DFT results

[HSE06] HfN₂Zr (space group #194), (11-20) facet, 6.3 Å film: work function Φ = 3.29 eV
[r2SCAN+D3(BJ)-ATM] Al₂CuISe₃ (space group #8), (010) facet, 9.7 Å film: IP = 5.17 eV
[PET-OMAD-S (machine-learned potential)] Al₄GaIr (space group #141): formation energy from the elements = -0.38 eV atom⁻¹
[HISS] BaO₂Zn (space group #33), (100) facet, 6.3 Å film: calculated energy band gap = 3.71 eV